Q: What does r2SCAN, static, by perturbation theory give for zeolite ABW-type LiZnAsO4·H2O?
A: The largest static d for like polarisations is 0.44 pm/V and the powder-averaged static d is 0.27 pm/V.

Task: estimate the r2SCAN+rVV10 result for Li2CuAl (F-43m).
Answer: volume 13 Å³ per atom